Computed values

We ran r2SCAN on WFeNi14 (P4/mmm) and found that its saturation magnetization is 0.71 T and its spin polarization at EF is -76 %.
When Cs3YSc2Te6 (C2/m) is calculated with r2SCAN+rVV10, the cesium 5p occupation number per atom is 6.0, the occupied Cs 5p band center relative to the valence band maximum is -9.04 eV, the yttrium 4d occupation number per atom is 1.8, the scandium 3d occupation number per atom is 1.6, the tellurium 5s occupation number per atom is 1.8 and the occupied Te 5s band center relative to the valence band maximum is -10.40 eV.
We ran r2SCAN+rVV10 shifted to the HSE06 gap on C7H6N4Zn (C2/c) and found that its refractive index along the b axis at 589 nm is 1.62, its refractive index at 55° from [001] at a wavelength of 589 nm is 1.66 and its n(589 nm) at 27° from the a axis is 1.81.
When La3AgSiTe7 (P63) is calculated with r2SCAN+rVV10, the hole eff. mass (ab plane) is 0.90 mₑ and the hole mass parallel to the c-axis is 1.3 mₑ.
When C4H6N2O4 (P-1) is calculated with r2SCAN+rVV10, the elastic tensor component C45 is -1.7 GPa, the elastic tensor component C46 is -6.6 GPa and the elastic tensor component C56 is -1.6 GPa.
When Ca2FeIrO6 (C2/m) is calculated with r2SCAN+U, the magnetic moment on the iron atom is 3.94 Bohr magnetons and the magnetic moment on the iridium atom is 0.92 Bohr magnetons.
When Y4NBr3Cl2 (C2/m) is calculated with r2SCAN+rVV10, the 450 nm reflectance is 34 %, the 550 nm reflectance is 33 %, the 633 nm reflectance is 34 % and the 650 nm reflectance is 37 %.
When AgPt2Te3 (P-3m1) is calculated with r2SCAN, the volume-specific absorption cross-section σ_abs/V of a small sphere in H₂O (400–700 nm) is 12 μm²/μm³ and the volume-specific absorption cross-section σ_abs/V of a small sphere in H₂O (700–1350 nm) is 3.5 μm²/μm³.
When Mg2Pd3 (C2/m) is calculated with r2SCAN, the elastic tensor component C44 is 63.9 GPa, the elastic tensor component C55 is 37.5 GPa, the elastic tensor component C66 is 57.6 GPa, the elastic tensor component C15 is 15.2 GPa, the elastic tensor component C25 is 12.8 GPa and the elastic tensor component C35 is -33.3 GPa.
We ran r2SCAN+rVV10 on ZnGa2Te2S2 (C2) and found that its B/G is 1.74, its P-wave velocity VP is 4.03 km/s, its shear sound velocity is 2.30 km/s, its average sound speed v_avg is 2.55 km/s, its Debye temperature is 259 K and its theoretical minimum κL is 0.55 W m-1 K-1.
When AgTe2Se (I4mm) is calculated with r2SCAN+rVV10, the Bader partial charge averaged over Ag sites is 0.24 e, the Bader partial charge averaged over Te sites is 0.08 e and the Bader partial charge averaged over Se sites is -0.40 e.
When Sc3Zr3FeTe2 (P-62m) is calculated with r2SCAN, the heat of formation is -0.5 eV atom⁻¹.
We ran r2SCAN on Sc2SnP (Cmcm) and found that its Fermi-level density of states is 0.38 per eV per atom.
When TlYZnSe3 (Cmcm) is calculated with r2SCAN+rVV10, the n-type DOS effective mass is 2.0 mₑ, the 300 K effective density of conduction-band states NC is 7.3e+19 cm^-3, the energy of the next conduction band above the lowest one is 0.00 eV, the hole effective mass mp* is 0.77 mₑ, the density of states effective mass of holes is 1.3 mₑ and the hole effective density of states (Nv) at room temperature is 3.5e+19 cm^-3.
When TlMnGaF6 (P312) is calculated with r2SCAN+U, the magnetic moment on the manganese atom is 4.28 Bohr magnetons.
When SrIr2Ga9 (P6/mmm) is calculated with r2SCAN, the Fermi-level density of states is 0.14 per eV per atom.
We ran r2SCAN on tristrontium tungstate (P21/c) and found that its elastic tensor component C11 is 183 GPa, its elastic tensor component C12 is 101 GPa, its elastic tensor component C13 is 73.3 GPa, its elastic tensor component C22 is 194 GPa, its elastic tensor component C23 is 66.2 GPa and its elastic tensor component C33 is 200 GPa.
When NaPdBr5 (C2/c) is calculated with HSE06, the calculated bandgap is 0.5 eV.
When K2UI2Cl4 (C2/m) is calculated with r2SCAN+U shifted to the HSE06 gap, the refractive index n (λ → ∞) is 1.73, the ion-clamped dielectric constant is 3.01, the refractive index n (λ = 589 nm) is 1.77, the birefringence Δn at long wavelengths is 0.066, the Δn(589 nm) is 0.081 and the Abbe number (νd) is 24.
When Na2Ga2Te3 (C2/m) is calculated with r2SCAN+rVV10, the electron band mass is 0.47 mₑ.
We ran r2SCAN on Sr3Th2UN6 (C2/m) and found that its uranium 5f occupation number per atom is 2.6, its occupied U 5f band centre relative to EF is -2.19 eV, its nitrogen 2p occupation number per atom is 4.1 and its occupied N 2p band centre relative to EF is -3.37 eV.
When CaFeCuC (P4/nmm) is calculated with r2SCAN, the wavelength at the reflectance minimum is 550 nm and the dip reflectance is 44 %.
When Rb2MoS3 (P-1) is calculated with HSE06, the calculated minimum direct band gap is 1.46 eV.
When Ba7B4Se13 (C2/c) is calculated with r2SCAN+rVV10, the elastic shear modulus is 18.2 GPa, the elastic modulus is 46.1 GPa, the transverse contraction ratio is 0.27, the D_calc is 4.89 g cm⁻³, the bulk modulus (K) is 33.1 GPa and the elastic anisotropy (universal index) is 0.15.